DFT results

Task: estimate the HSE06 result for BaSrMgWO6 (No. 216).
Answer: calculated band gap 4.3 eV